Relaxed structures from a DFT study of InMe3 adsorbed on α-cristobalite SiO2(101) with 4.9 OCH3 per nm²

They can include metastable forms and reference structures, such as a clean host or a free molecule. Learned potentials proposed many of the starting structures, and made any amorphous part.

A slab (C11H41InO64Si32), relaxed in r2SCAN+rVV10 with the first 40 atoms held:
149
Lattice="12.8567 0 0 -2.0524 12.6918 0 0 0 31" pbc="T T F"
H 7.08 2.814 5
H 3.353 5.987 5
H -0.375 9.16 5
H 8.755 12.333 5
H 1.73 0.184 5.474
H 10.859 3.357 5.474
H 7.132 6.53 5.474
H 3.405 9.703 5.474
O 5.86 1.102 6.332
O 2.133 4.275 6.332
O 11.262 7.448 6.332
O 7.535 10.621 6.332
Si 6.589 2.542 6.355
Si 2.862 5.715 6.355
Si -0.866 8.888 6.355
Si 8.264 12.061 6.355
Si 2.254 0.294 6.843
O 9.267 0.518 6.773
Si 11.383 3.467 6.843
O 5.539 3.691 6.773
Si 7.656 6.64 6.843
O 1.812 6.864 6.773
Si 3.929 9.813 6.843
O 10.941 10.037 6.773
O 0 2.816 6.898
O 9.129 5.989 6.898
O 5.402 9.162 6.898
O 1.675 12.335 6.898
Si 5.232 0.017 7.345
O 2.383 1.84 7.29
Si 1.505 3.19 7.345
O 11.512 5.013 7.29
Si 10.634 6.363 7.345
O 7.785 8.186 7.29
Si 6.907 9.536 7.345
O 4.058 11.358 7.29
O 7.806 2.577 7.414
O 4.078 5.75 7.414
O 0.351 8.923 7.414
O 9.48 12.096 7.414
Si 9.107 1.721 7.846
Si 5.375 4.889 7.842
Si 1.647 8.065 7.843
Si 10.776 11.238 7.842
O 10.41 2.674 7.863
O 6.677 5.847 7.867
O 2.953 9.018 7.867
O -0.772 12.187 7.867
O 5.27 0.639 8.84
O 1.54 3.827 8.831
O 10.692 7.003 8.824
O 6.928 10.154 8.845
O 8.927 1.143 9.341
O 5.168 4.257 9.312
O 1.436 7.474 9.329
O 10.542 10.642 9.32
O 9.395 5.234 10.223
Si 4.73 0.336 10.329
O 0.279 2.064 10.268
Si 0.993 3.514 10.317
Si 10.115 6.679 10.296
O 5.64 8.432 10.327
Si 6.406 9.854 10.343
O 1.961 11.579 10.302
O 9.064 7.832 10.7
Si 9.552 1.315 10.826
O 3.68 1.47 10.783
Si 5.789 4.404 10.794
O -0.057 4.65 10.768
Si 2.043 7.594 10.819
O -0.203 10.101 10.808
Si -1.681 10.758 10.798
O 5.364 11.004 10.805
O 11.015 0.644 10.914
O 7.266 3.767 10.88
O 3.517 6.937 10.875
O 5.909 5.96 11.203
Si 12.541 0.995 11.324
O 9.667 2.859 11.27
Si 8.769 4.203 11.306
Si 5.032 7.309 11.304
O 2.168 9.14 11.289
Si 1.286 10.499 11.287
O -1.54 12.297 11.268
O 5.948 0.366 11.395
O 2.217 3.553 11.373
O 11.315 6.712 11.378
O 7.62 9.868 11.404
O 8.568 0.516 11.827
Si 3.499 2.695 11.831
O 4.827 3.625 11.829
Si -0.248 5.861 11.83
O 1.074 6.803 11.833
Si 8.918 9 11.816
O 10.237 9.945 11.826
Si 5.229 12.253 11.818
O 8.828 4.924 12.743
O -0.164 1.673 12.779
O 5.103 7.883 12.816
O 1.275 11.17 12.764
H 3.864 10.151 12.974
O 3.224 2.196 13.343
O -0.518 5.359 13.337
O 8.686 8.396 13.288
O 5.121 11.772 13.379
H 6.954 4.513 13.566
H 7.46 6.226 13.561
H 0.789 3.777 13.695
C 7.799 5.197 13.684
H -0.403 10.376 13.709
H 4.363 0.514 13.775
H 4.692 6.08 13.795
C 4.27 10.7 13.822
H 8.571 11.629 13.751
H 7.662 2.209 13.917
H 10.091 6.98 13.88
C 4.559 7.161 13.915
C 0.665 10.541 13.884
H -1.897 12.642 13.911
C -0.038 1.018 14.034
H 3.491 7.373 14.018
C 4.205 1.532 14.137
H 5.157 2.071 14.125
C 0.471 4.721 14.141
H 1.14 9.579 14.102
H 9.382 2.442 14.22
C 9.722 7.966 14.169
H 10.551 8.678 14.168
H 1.342 5.369 14.27
H 4.874 10.023 14.423
H 3.463 11.116 14.422
H 11.897 1.147 14.605
H 0.797 1.471 14.57
C 8.454 2.072 14.659
H 8.211 5.057 14.684
H 7.848 10.333 14.709
H 0.782 11.2 14.745
C 8.165 11.376 14.733
H 5.078 7.478 14.82
H 0.024 4.525 15.115
H 3.833 1.498 15.162
H 9.301 7.92 15.174
In 6.478 12.661 15.199
H 8.207 2.683 15.529
H 8.964 11.474 15.472
H 4.05 12.452 16.514
C 5.046 12.063 16.74
H 4.976 10.981 16.863
H 5.349 12.488 17.7

A slab (C11H41InO64Si32), relaxed in r2SCAN+rVV10 with the first 40 atoms held:
149
Lattice="12.8567 0 0 -2.0524 12.6918 0 0 0 31" pbc="T T F"
H 7.08 2.814 5
H 3.353 5.987 5
H -0.375 9.16 5
H 8.755 12.333 5
H 1.73 0.184 5.474
H 10.859 3.357 5.474
H 7.132 6.53 5.474
H 3.405 9.703 5.474
O 5.86 1.102 6.332
O 2.133 4.275 6.332
O 11.262 7.448 6.332
O 7.535 10.621 6.332
Si 6.589 2.542 6.355
Si 2.862 5.715 6.355
Si -0.866 8.888 6.355
Si 8.264 12.061 6.355
Si 2.254 0.294 6.843
O 9.267 0.518 6.773
Si 11.383 3.467 6.843
O 5.539 3.691 6.773
Si 7.656 6.64 6.843
O 1.812 6.864 6.773
Si 3.929 9.813 6.843
O 10.941 10.037 6.773
O 0 2.816 6.898
O 9.129 5.989 6.898
O 5.402 9.162 6.898
O 1.675 12.335 6.898
Si 5.232 0.017 7.345
O 2.383 1.84 7.29
Si 1.505 3.19 7.345
O 11.512 5.013 7.29
Si 10.634 6.363 7.345
O 7.785 8.186 7.29
Si 6.907 9.536 7.345
O 4.058 11.358 7.29
O 7.806 2.577 7.414
O 4.078 5.75 7.414
O 0.351 8.923 7.414
O 9.48 12.096 7.414
Si 9.108 1.72 7.846
Si 5.374 4.891 7.84
Si 1.65 8.064 7.847
Si 10.774 11.235 7.838
O 10.407 2.678 7.864
O 6.679 5.844 7.866
O 2.952 9.022 7.865
O -0.775 12.187 7.867
O 5.276 0.632 8.845
O 1.533 3.835 8.825
O 10.679 7.002 8.827
O 6.932 10.17 8.834
O 8.944 1.127 9.339
O 5.154 4.275 9.313
O 1.469 7.472 9.337
O 10.53 10.612 9.304
Si 4.732 0.366 10.342
O 0.253 2.13 10.317
Si 0.996 3.564 10.322
O 9.388 5.315 10.33
Si 10.135 6.745 10.323
O 5.647 8.476 10.34
Si 6.409 9.898 10.336
O 1.926 11.629 10.339
O 9.099 7.91 10.725
Si 9.568 1.315 10.821
O 3.704 1.529 10.771
O 7.28 3.759 10.803
Si 5.811 4.428 10.778
O -0.039 4.719 10.759
Si 2.085 7.621 10.826
O -0.2 10.079 10.77
Si -1.663 10.767 10.764
O 5.373 11.061 10.776
O 11.031 0.65 10.934
O 3.563 6.98 10.903
O -1.48 12.323 11.143
O 9.684 2.869 11.236
O 5.965 5.983 11.183
Si 12.568 0.989 11.321
Si 8.762 4.195 11.3
Si 5.086 7.331 11.329
O 2.193 9.178 11.264
Si 1.271 10.507 11.285
O 5.941 0.382 11.422
O 2.236 3.613 11.357
O 11.355 6.794 11.379
O 7.633 9.955 11.384
O 8.564 0.565 11.842
Si 3.516 2.753 11.819
O 4.854 3.671 11.835
Si -0.221 5.921 11.833
O 1.112 6.845 11.849
Si 8.922 9.09 11.823
O 10.248 10.029 11.843
Si 5.238 12.281 11.826
O -0.112 1.515 12.837
O 8.713 4.812 12.795
O 5.191 7.877 12.847
O 1.194 11.132 12.782
H 3.908 10.14 12.888
O 3.218 2.257 13.325
O -0.517 5.405 13.329
O 8.639 8.534 13.305
O 5.16 11.747 13.373
H 1.389 0.349 13.673
H 0.571 3.672 13.709
H -0.416 10.215 13.733
C 4.192 10.745 13.748
H 8.367 3.037 13.845
H 7.014 4.199 13.823
H 6.649 6.793 13.849
H 9.737 6.844 13.817
H 4.23 0.526 13.856
C 0.384 0.705 13.903
C 8.103 4.098 13.869
C 0.655 10.39 13.873
H 10.221 1.135 13.997
H 5.171 2.027 14.032
H 4.981 6.182 14.048
C 5.601 7.079 13.957
H 1.162 9.426 13.985
C 4.177 1.581 14.135
C 0.428 4.676 14.112
H 1.391 5.194 14.143
C 9.597 7.879 14.136
H 10.56 8.396 14.107
H 10.525 12.547 14.087
H 3.316 11.234 14.166
H 4.656 10.095 14.487
H 0.416 1.327 14.797
H 8.463 4.526 14.805
H 0.8 10.976 14.782
H 5.492 7.684 14.856
H 7.093 9.761 14.888
C 9.975 1.075 15.057
H 0.028 4.603 15.123
H 3.86 1.666 15.174
H 9.212 7.904 15.155
H 9.716 2.074 15.409
In 6.336 12.342 15.494
H 10.871 0.753 15.591
C 6.914 10.268 15.839
H 6.384 1.469 16.094
H 3.63 12.533 16.152
C 6.563 0.437 16.398
H 6.16 9.717 16.403
H 7.847 10.244 16.407
H 6.671 0.426 17.486

A slab (C11H41InO64Si32), relaxed in r2SCAN+rVV10 with the first 40 atoms held:
149
Lattice="12.8567 0 0 -2.0524 12.6918 0 0 0 31" pbc="T T F"
H 7.08 2.814 5
H 3.353 5.987 5
H -0.375 9.16 5
H 8.755 12.333 5
H 1.73 0.184 5.474
H 10.859 3.357 5.474
H 7.132 6.53 5.474
H 3.405 9.703 5.474
O 5.86 1.102 6.332
O 2.133 4.275 6.332
O 11.262 7.448 6.332
O 7.535 10.621 6.332
Si 6.589 2.542 6.355
Si 2.862 5.715 6.355
Si -0.866 8.888 6.355
Si 8.264 12.061 6.355
Si 2.254 0.294 6.843
O 9.267 0.518 6.773
Si 11.383 3.467 6.843
O 5.539 3.691 6.773
Si 7.656 6.64 6.843
O 1.812 6.864 6.773
Si 3.929 9.813 6.843
O 10.941 10.037 6.773
O 0 2.816 6.898
O 9.129 5.989 6.898
O 5.402 9.162 6.898
O 1.675 12.335 6.898
Si 5.232 0.017 7.345
O 2.383 1.84 7.29
Si 1.505 3.19 7.345
O 11.512 5.013 7.29
Si 10.634 6.363 7.345
O 7.785 8.186 7.29
Si 6.907 9.536 7.345
O 4.058 11.358 7.29
O 7.806 2.577 7.414
O 4.078 5.75 7.414
O 0.351 8.923 7.414
O 9.48 12.096 7.414
Si 9.107 1.721 7.846
Si 5.375 4.889 7.842
Si 1.647 8.065 7.844
Si 10.776 11.238 7.842
O 10.41 2.674 7.863
O 6.677 5.847 7.867
O 2.953 9.018 7.867
O -0.772 12.187 7.867
O 5.271 0.64 8.839
O 1.54 3.828 8.83
O 10.692 7.004 8.823
O 6.927 10.153 8.845
O 8.927 1.143 9.341
O 5.169 4.258 9.312
O 1.435 7.475 9.329
O 10.543 10.641 9.321
O 9.395 5.236 10.222
Si 4.731 0.335 10.329
O 0.279 2.065 10.268
Si 0.994 3.514 10.317
Si 10.116 6.681 10.296
O 5.643 8.433 10.331
Si 6.407 9.855 10.345
O 1.964 11.577 10.299
O 9.065 7.833 10.702
Si 9.553 1.316 10.825
O 3.68 1.468 10.782
Si 5.79 4.404 10.794
O -0.056 4.651 10.768
Si 2.043 7.594 10.819
O -0.201 10.103 10.81
Si -1.679 10.759 10.798
O 5.366 11.005 10.806
O 11.015 0.644 10.912
O 7.268 3.767 10.88
O 3.517 6.938 10.873
O 5.909 5.959 11.205
Si 12.541 0.995 11.324
O 9.669 2.86 11.267
Si 8.77 4.205 11.305
Si 5.032 7.308 11.306
O 2.169 9.14 11.291
Si 1.289 10.5 11.287
O -1.539 12.298 11.266
O 5.949 0.366 11.395
O 2.218 3.552 11.372
O 11.317 6.714 11.377
O 7.622 9.871 11.404
O 8.568 0.519 11.826
Si 3.5 2.693 11.83
O 4.828 3.623 11.828
Si -0.248 5.861 11.83
O 1.075 6.803 11.834
Si 8.92 9.003 11.817
O 10.239 9.947 11.827
Si 5.23 12.255 11.818
O 8.83 4.927 12.741
O -0.165 1.671 12.779
O 5.099 7.88 12.819
O 1.281 11.176 12.762
H 3.873 10.149 12.974
O 3.225 2.195 13.342
O -0.52 5.36 13.336
O 8.687 8.4 13.29
O 5.124 11.775 13.38
H 6.958 4.514 13.568
H 7.464 6.227 13.564
H 0.798 3.785 13.69
C 7.804 5.198 13.685
H -0.4 10.393 13.709
H 4.385 0.524 13.766
H 4.684 6.077 13.797
C 4.278 10.699 13.822
H 8.566 11.587 13.79
H 7.686 2.228 13.937
H 10.101 6.994 13.882
C 4.546 7.158 13.913
C 0.668 10.556 13.884
H -1.914 12.632 13.906
C -0.046 1.01 14.032
H 3.475 7.366 14.005
C 4.207 1.535 14.139
H 5.151 2.089 14.143
C 0.462 4.718 14.145
H 1.14 9.595 14.111
H 9.423 2.408 14.176
C 9.721 7.975 14.174
H 10.545 8.694 14.181
H 1.325 5.374 14.298
H 4.885 10.024 14.422
H 3.469 11.111 14.424
H 11.89 1.144 14.603
H 0.792 1.453 14.571
C 8.5 2.071 14.651
H 8.218 5.058 14.683
H 0.784 11.221 14.741
H 5.053 7.478 14.823
H 7.831 10.312 14.767
C 8.153 11.353 14.774
H 0.003 4.502 15.109
H 3.825 1.483 15.159
H 9.295 7.92 15.176
In 6.475 12.663 15.205
H 8.305 2.696 15.524
H 8.947 11.462 15.517
H 4.024 12.517 16.48
C 5.007 12.108 16.728
H 4.91 11.029 16.86
H 5.302 12.536 17.689

A slab (C11H41InO64Si32), relaxed in r2SCAN+rVV10 with the first 40 atoms held:
149
Lattice="12.8567 0 0 -2.0524 12.6918 0 0 0 31" pbc="T T F"
H 7.08 2.814 5
H 3.353 5.987 5
H -0.375 9.16 5
H 8.755 12.333 5
H 1.73 0.184 5.474
H 10.859 3.357 5.474
H 7.132 6.53 5.474
H 3.405 9.703 5.474
O 5.86 1.102 6.332
O 2.133 4.275 6.332
O 11.262 7.448 6.332
O 7.535 10.621 6.332
Si 6.589 2.542 6.355
Si 2.862 5.715 6.355
Si -0.866 8.888 6.355
Si 8.264 12.061 6.355
Si 2.254 0.294 6.843
O 9.267 0.518 6.773
Si 11.383 3.467 6.843
O 5.539 3.691 6.773
Si 7.656 6.64 6.843
O 1.812 6.864 6.773
Si 3.929 9.813 6.843
O 10.941 10.037 6.773
O 0 2.816 6.898
O 9.129 5.989 6.898
O 5.402 9.162 6.898
O 1.675 12.335 6.898
Si 5.232 0.017 7.345
O 2.383 1.84 7.29
Si 1.505 3.19 7.345
O 11.512 5.013 7.29
Si 10.634 6.363 7.345
O 7.785 8.186 7.29
Si 6.907 9.536 7.345
O 4.058 11.358 7.29
O 7.806 2.577 7.414
O 4.078 5.75 7.414
O 0.351 8.923 7.414
O 9.48 12.096 7.414
Si 9.107 1.717 7.842
Si 5.377 4.891 7.843
Si 1.649 8.064 7.843
Si 10.777 11.237 7.838
O 10.404 2.68 7.863
O 6.678 5.85 7.865
O 2.953 9.02 7.867
O -0.775 12.19 7.865
O 5.272 0.671 8.821
O 1.544 3.827 8.829
O 10.636 6.999 8.836
O 6.925 10.159 8.842
O 8.952 1.078 9.312
O 5.189 4.279 9.322
O 1.456 7.465 9.329
O 10.572 10.615 9.312
Si 4.757 0.4 10.324
Si 1.016 3.573 10.332
O 1.997 11.639 10.323
O 0.243 2.159 10.351
O 9.385 5.363 10.446
Si 10.156 6.773 10.36
Si 6.449 9.943 10.37
O 5.758 8.491 10.473
Si 9.597 1.277 10.783
O 3.697 1.532 10.762
O 7.328 3.772 10.818
Si 5.854 4.426 10.789
O -0.005 4.745 10.757
O 3.607 6.967 10.8
Si 2.13 7.616 10.79
O 9.144 7.943 10.833
O -0.127 10.109 10.768
Si -1.583 10.806 10.754
O 5.394 11.083 10.805
O 11.058 0.598 10.894
O 9.771 2.848 11.108
O -1.406 12.365 11.111
O 5.993 5.98 11.207
O 2.263 9.171 11.218
Si 12.575 0.982 11.321
Si 8.824 4.136 11.327
Si 5.096 7.316 11.346
Si 1.36 10.511 11.27
O 5.988 0.468 11.36
O 2.256 3.62 11.37
O 11.431 6.849 11.35
O 7.718 10.069 11.37
O 8.582 0.594 11.828
Si 3.542 2.754 11.818
O 4.885 3.661 11.828
Si -0.169 5.954 11.82
Si 8.986 9.197 11.839
Si 5.236 12.323 11.844
O 1.186 6.846 11.852
O 10.33 10.094 11.857
O 1.327 11.107 12.779
O -0.167 1.46 12.861
O 8.836 4.539 12.892
O 5.043 7.799 12.89
H 3.936 10.124 13.131
O 3.26 2.253 13.326
O -0.502 5.443 13.314
H 9.131 6.678 13.318
O 8.716 8.724 13.383
O 5.075 11.862 13.373
H 8.371 12.271 13.54
H 3.483 6.6 13.589
H -0.121 9.847 13.595
H 1.493 0.498 13.662
H 4.314 0.511 13.746
H 0.494 3.656 13.7
H 10.299 3.333 13.757
C 0.441 0.673 13.891
C 9.279 3.678 13.942
C 4.463 6.976 13.9
C 9.379 7.552 13.914
H 10.459 7.699 13.94
C 0.832 10.315 13.857
C 4.359 10.76 13.91
H 8.622 2.81 14.04
H 10.727 12.411 14.013
C 4.223 1.54 14.102
H 5.202 2.023 14.057
C 0.406 4.668 14.099
H 1.396 5.132 14.124
H 5.115 6.128 14.126
H 1.55 9.533 14.123
H 5.047 10.162 14.509
H 3.553 11.135 14.544
C 8.074 12.197 14.588
H 7.017 12.444 14.648
H 0.675 10.968 14.715
H 0.364 1.237 14.82
H 4.345 7.581 14.799
H 9.256 4.253 14.867
H 9.009 7.408 14.928
H 3.876 1.536 15.136
H 0.009 4.625 15.113
H 11.186 9.81 15.131
H 10.705 0.238 15.154
H 6.535 8.325 15.305
In 8.481 10.222 15.391
C 10.547 9.87 16.013
C 6.934 8.89 16.149
H 10.665 8.949 16.586
H 6.114 9.441 16.612
H 10.905 10.703 16.623
H 7.331 8.186 16.883

A slab (C11H41InO64Si32), relaxed in r2SCAN+rVV10 with the first 40 atoms held:
149
Lattice="12.8567 0 0 -2.0524 12.6918 0 0 0 31" pbc="T T F"
H 7.08 2.814 5
H 3.353 5.987 5
H -0.375 9.16 5
H 8.755 12.333 5
H 1.73 0.184 5.474
H 10.859 3.357 5.474
H 7.132 6.53 5.474
H 3.405 9.703 5.474
O 5.86 1.102 6.332
O 2.133 4.275 6.332
O 11.262 7.448 6.332
O 7.535 10.621 6.332
Si 6.589 2.542 6.355
Si 2.862 5.715 6.355
Si -0.866 8.888 6.355
Si 8.264 12.061 6.355
Si 2.254 0.294 6.843
O 9.267 0.518 6.773
Si 11.383 3.467 6.843
O 5.539 3.691 6.773
Si 7.656 6.64 6.843
O 1.812 6.864 6.773
Si 3.929 9.813 6.843
O 10.941 10.037 6.773
O 0 2.816 6.898
O 9.129 5.989 6.898
O 5.402 9.162 6.898
O 1.675 12.335 6.898
Si 5.232 0.017 7.345
O 2.383 1.84 7.29
Si 1.505 3.19 7.345
O 11.512 5.013 7.29
Si 10.634 6.363 7.345
O 7.785 8.186 7.29
Si 6.907 9.536 7.345
O 4.058 11.358 7.29
O 7.806 2.577 7.414
O 4.078 5.75 7.414
O 0.351 8.923 7.414
O 9.48 12.096 7.414
Si 9.105 1.718 7.847
Si 5.377 4.891 7.841
Si 1.646 8.065 7.838
Si 10.779 11.238 7.845
O 10.406 2.677 7.863
O 6.678 5.85 7.866
O 2.955 9.013 7.867
O -0.774 12.192 7.865
O 5.278 0.622 8.848
O 1.527 3.823 8.835
O 10.645 7.024 8.825
O 6.972 10.141 8.834
O 8.918 1.129 9.333
O 5.185 4.282 9.32
O 1.401 7.46 9.312
O 10.587 10.645 9.335
Si 4.722 0.379 10.348
O 0.188 2.139 10.31
Si 0.959 3.558 10.323
O 9.32 5.344 10.293
Si 10.088 6.763 10.315
Si 6.349 9.97 10.305
O 1.858 11.671 10.342
O 5.581 8.555 10.404
O 5.367 11.197 10.592
O 3.714 1.585 10.727
O -0.061 4.735 10.747
Si 9.497 1.312 10.832
Si 5.79 4.485 10.803
O 3.509 6.944 10.799
Si 2.044 7.623 10.781
O 9.051 7.925 10.762
Si -1.662 10.818 10.824
O 10.969 0.649 10.947
O 7.253 3.82 10.928
O -0.201 10.149 10.934
O 9.658 2.877 11.212
O 5.928 6.054 11.165
O 2.207 9.177 11.186
O -1.539 12.372 11.24
Si 8.773 4.221 11.314
Si 4.991 7.363 11.303
Si 1.323 10.524 11.34
Si 12.489 1.033 11.351
O 2.173 3.585 11.392
O 11.309 6.795 11.372
O 7.552 10.012 11.402
O 5.893 0.384 11.46
Si 3.503 2.771 11.806
O 4.788 3.758 11.839
Si -0.253 5.939 11.814
O 1.076 6.873 11.836
Si 8.859 9.146 11.8
O 10.191 10.056 11.843
Si 5.18 12.232 11.848
O 8.486 0.592 11.853
O -0.253 1.645 12.841
O 8.899 4.862 12.797
O 4.933 7.838 12.857
O 1.426 11.059 12.865
H 8.674 11.98 13.145
O 5.1 11.463 13.232
O 3.263 2.233 13.312
O -0.542 5.427 13.319
H 3.699 6.206 13.323
O 8.487 8.677 13.316
H 0.698 3.795 13.683
H 4.364 0.534 13.779
C 4.416 6.887 13.794
H 9.665 7.019 13.758
H 3.013 10.145 13.84
H -1.498 12.681 13.824
H 5.246 2.07 13.937
H 9.594 3.245 13.908
C 0.31 1.039 14.001
C 8.894 4.082 13.986
H 1.438 9.312 14.009
C 1.935 10.285 13.95
C 4.277 1.581 14.074
C 0.437 4.763 14.114
H 7.892 3.695 14.191
H 1.342 5.372 14.205
H 5.232 6.296 14.218
C 9.417 7.998 14.169
C 8.363 11.884 14.182
H 1.224 1.571 14.266
H 10.328 8.59 14.287
In 6.666 10.586 14.297
H 10.139 0.181 14.551
H 3.911 7.429 14.591
H 7.86 1.181 14.745
H 12.443 1.104 14.813
H 9.204 4.725 14.81
H 9.187 11.489 14.775
H 1.736 10.839 14.869
H 3.994 1.643 15.126
H 0.01 4.611 15.105
H 8.938 7.875 15.14
H 6.203 8.164 15.44
H 4.801 9.223 15.706
C 5.889 9.172 15.703
C 7.616 1.361 15.794
H 6.733 2.001 15.822
H 4.557 12.145 16.018
H 8.441 1.919 16.242
C 7.365 0.053 16.53
H 6.227 12.149 16.603
H 6.259 9.414 16.699
H 7.023 0.222 17.553

A slab (C11H41InO64Si32), relaxed in r2SCAN+rVV10 with the first 40 atoms held:
149
Lattice="12.8567 0 0 -2.0524 12.6918 0 0 0 31" pbc="T T F"
H 7.08 2.814 5
H 3.353 5.987 5
H -0.375 9.16 5
H 8.755 12.333 5
H 1.73 0.184 5.474
H 10.859 3.357 5.474
H 7.132 6.53 5.474
H 3.405 9.703 5.474
O 5.86 1.102 6.332
O 2.133 4.275 6.332
O 11.262 7.448 6.332
O 7.535 10.621 6.332
Si 6.589 2.542 6.355
Si 2.862 5.715 6.355
Si -0.866 8.888 6.355
Si 8.264 12.061 6.355
Si 2.254 0.294 6.843
O 9.267 0.518 6.773
Si 11.383 3.467 6.843
O 5.539 3.691 6.773
Si 7.656 6.64 6.843
O 1.812 6.864 6.773
Si 3.929 9.813 6.843
O 10.941 10.037 6.773
O 0 2.816 6.898
O 9.129 5.989 6.898
O 5.402 9.162 6.898
O 1.675 12.335 6.898
Si 5.232 0.017 7.345
O 2.383 1.84 7.29
Si 1.505 3.19 7.345
O 11.512 5.013 7.29
Si 10.634 6.363 7.345
O 7.785 8.186 7.29
Si 6.907 9.536 7.345
O 4.058 11.358 7.29
O 7.806 2.577 7.414
O 4.078 5.75 7.414
O 0.351 8.923 7.414
O 9.48 12.096 7.414
Si 9.103 1.717 7.838
Si 5.38 4.893 7.847
Si 1.653 8.064 7.848
Si 10.777 11.237 7.847
O 10.406 2.672 7.867
O 6.682 5.848 7.861
O 2.949 9.027 7.862
O -0.776 12.192 7.867
O 5.233 0.668 8.82
O 1.513 3.816 8.837
O 10.683 7.01 8.823
O 6.925 10.179 8.834
O 8.89 1.089 9.308
O 5.217 4.295 9.335
O 1.491 7.464 9.337
O 10.572 10.64 9.336
Si 4.638 0.439 10.3
O 0.159 2.166 10.348
Si 0.935 3.588 10.326
O 9.306 5.327 10.261
Si 10.078 6.744 10.289
O 5.532 8.504 10.261
Si 6.307 9.913 10.305
O 1.789 11.722 10.309
O 3.633 1.633 10.7
O -0.082 4.779 10.72
O 9.033 7.919 10.657
O 5.317 11.115 10.731
Si 9.492 1.279 10.792
Si 5.786 4.516 10.836
Si 2.06 7.672 10.841
Si -1.711 10.806 10.837
O 10.953 0.605 10.913
O 7.253 3.849 11.013
O 3.514 7.02 11.047
O -0.246 10.149 10.972
O 9.661 2.846 11.136
O 5.927 6.076 11.2
O 2.176 9.246 11.194
O -1.571 12.363 11.247
O 5.862 0.477 11.348
Si 12.458 1.024 11.339
Si 8.804 4.201 11.302
Si 1.278 10.579 11.327
O 2.138 3.639 11.401
O 11.257 6.795 11.391
Si 5.049 7.438 11.402
O 7.507 9.909 11.406
O 8.483 0.567 11.83
Si 3.46 2.807 11.807
O 4.764 3.763 11.834
Si -0.274 5.969 11.807
O 1.016 6.945 11.839
Si 8.827 9.073 11.763
O 10.125 10.038 11.845
Si 5.105 12.324 11.791
O 12.534 1.611 12.848
O 9.082 4.782 12.792
O 1.416 11.185 12.823
O 5.269 8.052 12.851
O 3.204 2.242 13.3
O -0.535 5.424 13.307
O 8.576 8.398 13.251
O 4.785 11.838 13.296
H 6.896 4.801 13.643
H 4.45 0.633 13.737
H 10.407 3.445 13.673
H 0.52 3.686 13.738
H 9.911 6.87 13.738
H 10.578 8.519 13.848
H 2.573 9.788 13.841
H 5.947 10.202 13.782
H 0.925 0.346 13.922
C 9.467 3.955 13.889
H 1.45 5.19 13.915
C -0.064 0.805 13.993
C 9.697 7.9 14.021
C 1.663 10.38 13.97
H 12.036 0.023 14.104
C 4.229 1.641 14.093
H 5.143 2.241 14.069
H 8.691 3.218 14.115
C 0.468 4.729 14.052
C 5.75 11.216 14.13
H 6.686 11.785 14.147
H 0.822 9.709 14.167
H 5.304 5.025 14.385
In 6.504 7.411 14.381
C 6.365 5.266 14.466
H 3.512 7.328 14.594
H 9.602 4.601 14.757
H 1.792 11.048 14.823
H -0.094 1.454 14.868
H 3.863 1.593 15.119
H 0.195 4.783 15.106
H 9.418 7.96 15.074
H 5.342 11.178 15.139
H 1.122 7.357 15.345
H 6.751 4.886 15.412
H 3.155 5.828 15.447
C 3.232 6.911 15.565
H 7.473 9.64 15.65
C 6.857 8.807 15.986
C 1.926 7.511 16.067
H 2.022 8.586 16.231
H 4.048 7.101 16.27
H 5.909 9.196 16.357
H 7.362 8.297 16.808
H 1.617 7.061 17.012
